Experiment gives Be (hexagonal, P63/mmc) at ambient pressure a resistivity of 4 μΩ cm. With PBEsol, we obtain for Be (space group P63/mmc) (10 GPa) (remark: doubtful) a room-temperature resistivity of 2.8 μΩ cm.